With BLYP, we obtain for LuInScAlO6 [R3] an energy of mixing from Lu2ScAlO6 and In2ScAlO6 in the R3 structure of 0.968 meV/atom.